Within r²SCAN, the Nd(ClO₄)₃(101̄0) surface (space group P6₃/m) (a half-occupied layer of O termination above a half-occupied layer of O and Cl) is found to have a shift of the outer O atoms toward the vacuum, relative to the slab midplane of 0.00 Å. Within r²SCAN, the Pd₇Se₂(104̄) surface (space group P2₁/c) (Se termination above 2 Pd) is found to have a shift of the outer Se atoms toward the vacuum, relative to the slab midplane of 0.45 Å. Within r²SCAN, the Co₂Pt₃(105) surface (space group I4/mmm) (Co₂Pt₃ termination above Co₂Pt₃) is found to have a shift of the outer Pt atoms toward the vacuum, relative to the slab midplane of 0.00 Å and a shift of the outer Co atoms toward the vacuum, relative to the slab midplane of -0.07 Å. the KZnBe₃F₉(112̄0) surface (space group P6̄c2) (a half-occupied layer of Be₂F₄ termination above F) was studied in r²SCAN, where its shift of the outer F atoms toward the vacuum, relative to the slab midplane equals -0.04 Å and its shift of the outer Be atoms toward the vacuum, relative to the slab midplane equals -0.73 Å. Within r²SCAN, the Tm₃Al₂(101) surface (space group P4₂/mnm) (Al termination above Tm) is found to have a shift of the outer Al atoms toward the vacuum, relative to the slab midplane of -0.20 Å. Within r²SCAN, the TiP-type ZrAs(101̄0) surface (As (out of Zr₂As) termination above 2 Zr (out of Zr₂As) and 2 As) is found to have a shift of the outer As atoms toward the vacuum, relative to the slab midplane of -0.19 Å. Within r²SCAN, the Ca₅Ge₃(001) surface (space group I4/mcm) (a half-occupied layer of Ge termination above 2 Ca) is found to have a shift of the outer Ge atoms toward the vacuum, relative to the slab midplane of -0.58 Å. the ordered Hf₀.₂₅Zr₀.₇₅Ru(101̄1) surface (space group R3̄m) (a half-occupied layer of Hf termination above Ru) was studied in r²SCAN, where its shift of the outer Hf atoms toward the vacuum, relative to the slab midplane equals -0.23 Å. Within r²SCAN, the YCoGe(101) surface (space group Pnma) (YGe termination above Y) is found to have a shift of the outer Ge atoms toward the vacuum, relative to the slab midplane of -0.08 Å and a shift of the outer Y atoms toward the vacuum, relative to the slab midplane of -0.06 Å. Within r²SCAN, the (10-11) surface of Ca3Au4 (space group R-3) (ending in half a plane of Au over Ca, Au and Au) is found to have a shift of the outer Au atoms toward the vacuum, relative to the slab midplane of 0.51 Å. Within r²SCAN, the (001) surface of HoCo2Ge2 (space group I4/mmm) (ending in half a plane of Ho over Ge) is found to have a shift of the outer Ho atoms toward the vacuum, relative to the slab midplane of -0.47 Å. Within r²SCAN, the V₃Au₂(001) surface (space group I4/mmm) (Au termination above V) is found to have a shift of the outer Au atoms toward the vacuum, relative to the slab midplane of 0.01 Å. the alpha-MoGe₂(001) surface (Ge termination above Ge and Mo) was studied in r²SCAN, where its shift of the outer Ge atoms toward the vacuum, relative to the slab midplane equals -0.26 Å. the Zn₄BeS₅(001) surface (space group I4̄m2) (a half-occupied layer of Be termination above S) was studied in r²SCAN, where its shift of the outer Be atoms toward the vacuum, relative to the slab midplane equals -0.97 Å. Within r2SCAN+rVV10, the (001) surface of ScOCl (space group Pmmn) (ending in Cl over Sc) is found to have a shift of the outer Cl atoms toward the vacuum, relative to the slab midplane of 0.01 Å. the CsLiCdP₂O₇(210) surface (space group Pmc2₁) (a half-occupied layer of O termination above a half-occupied layer of Cs₂Li₄O₄, a half-occupied layer of O and O) was studied in r²SCAN, where its shift of the outer O atoms toward the vacuum, relative to the slab midplane equals 0.05 Å. Within r²SCAN, the ordered Hg₀.₅Zn₀.₅S(001) surface (space group P4̄m2) (a half-occupied layer of Hg termination above S) is found to have a shift of the outer Hg atoms toward the vacuum, relative to the slab midplane of -1.17 Å. Within r²SCAN, the (001) surface of Ti2FeSi2 (space group C2/m) (ending in Ti over Si) is found to have a shift of the outer Ti atoms toward the vacuum, relative to the slab midplane of -0.17 Å. Within r2SCAN+U, the RbMnO₂(110) surface (space group P1̄) (Rb termination above Rb and Rb) is found to have a shift of the outer Rb atoms toward the vacuum, relative to the slab midplane of 0.17 Å. The (110) surface of MgV2O4 (space group I41/a) (ending in half a plane of Mg over V2O4, pattern: 1 of 2 that end so) was studied in r2SCAN+U, where its shift of the outer Mg atoms toward the vacuum, relative to the slab midplane equals -0.88 Å. the antiperovskite Fe₃RhN(111) surface (a half-occupied layer of N termination above Fe₃Rh) was studied in r²SCAN, where its shift of the outer N atoms toward the vacuum, relative to the slab midplane equals -0.02 Å. Within r2SCAN+rVV10, the (60-1) surface of SrAs2O4 (space group C2) (ending in As (out of SrAsO) over O, AsO, O, SrAsO, O, AsO, O, SrO (out of SrAsO) and SrAsO) is found to have a shift of the outer As atoms toward the vacuum, relative to the slab midplane of 0.00 Å. the V₂B₃(110) surface (space group Cmcm) (V termination above V and B) was studied in r²SCAN, where its shift of the outer V atoms toward the vacuum, relative to the slab midplane equals -0.19 Å. Within r²SCAN, the HfTi₄Bi₄(100) surface (space group I4/m) (Bi termination above Ti) is found to have a shift of the outer Bi atoms toward the vacuum, relative to the slab midplane of 0.01 Å. the double perovskite Ba₂MgMoO₆(110) surface (2 O termination above Ba₂MgMoO₂) was studied in r²SCAN, where its shift of the outer O atoms toward the vacuum, relative to the slab midplane equals -0.09 Å. Within r²SCAN, the CaLa₅Y₆(001) surface (space group C2/m) (a half-occupied layer of CaLa₂ termination above 3 Y) is found to have a shift of the outer Ca atoms toward the vacuum, relative to the slab midplane of 0.02 Å and a shift of the outer La atoms toward the vacuum, relative to the slab midplane of -0.17 Å. Within r2SCAN+rVV10, the Sr₄SnSe₅(130) surface (space group I4) (Sr₄SnSe₅ termination above Sr₄SnSe₅) is found to have a shift of the outer Se atoms toward the vacuum, relative to the slab midplane of 0.00 Å, a shift of the outer Sr atoms toward the vacuum, relative to the slab midplane of -0.06 Å and a shift of the outer Sn atoms toward the vacuum, relative to the slab midplane of -0.18 Å. the YCuO₃(110) surface (space group Pnma) (a half-occupied layer of O termination above a half-occupied layer of O and Y) was studied in r²SCAN, where its shift of the outer O atoms toward the vacuum, relative to the slab midplane equals -0.21 Å. The (210) surface of KBaAsO4 (space group Pnma) (ending in O over O) was studied in r²SCAN, where its shift of the outer O atoms toward the vacuum, relative to the slab midplane equals -0.25 Å. Within r2SCAN+rVV10, the C₂₀H₃₂CdN₄O₆S₂(101) surface (space group P1̄) (O (out of OH₂S) termination above H, H (out of CH₃), CH₂ (out of CH₃), H₂S (out of OH₂S) and N) is found to have a shift of the outer O atoms toward the vacuum, relative to the slab midplane of 0.00 Å. Within r²SCAN, the Ba₂NbN₃(001) surface (space group C2/c) (N termination above Ba) is found to have a shift of the outer N atoms toward the vacuum, relative to the slab midplane of -0.17 Å. the NiMnSc₂O₆(111) surface (space group P2₁/c) (3 O termination above 2 O) was studied in r2SCAN+U, where its shift of the outer O atoms toward the vacuum, relative to the slab midplane equals -0.09 Å.